First-principles data

With r2SCAN + T-matrix and Boltzmann transport, we obtain for niobium replacing aluminum (Nb(Al)) in α-aluminum oxide (space group R-3c, no. 167) (1E20 defects/cc, defect charge +2, free-carrier scattering off) (remark: this method missed its lab check on dopants that give free carriers; the defect's scattering is probably a little low) an average phonon-defect scattering rate at 2 THz due to force-constant changes only of 0.52 ns⁻¹, an average phonon-defect scattering rate at 3 THz due to force-constant changes only of 3.0 ns⁻¹, an average phonon-defect scattering rate at 4 THz due to force-constant changes only of 11 ns⁻¹, an average phonon-defect scattering rate at 6 THz due to force-constant changes only of 160 ns⁻¹, an average phonon-defect scattering rate at 8 THz due to force-constant changes only of 150 ns⁻¹ and an average phonon-defect scattering rate at 12 THz due to force-constant changes only of 170 ns⁻¹.